Simulation summary

Ge7SeTe6 (space group R3), neutral Ge-on-Te antisite (site 2 of 2), 28-atom cell, from the pure elements | AM05 (remark: doubtful: it includes the strain energy of another functional's geometry) | formation energy E_f 1.47 eV
Al2Nb3TiC2 (space group P3m1), neutral V_Al center (next to 6 Al and 6 Nb), relative to the pure elements, supercell of 32 atoms | DFT (PBE) | formation energy E_f 3.24 eV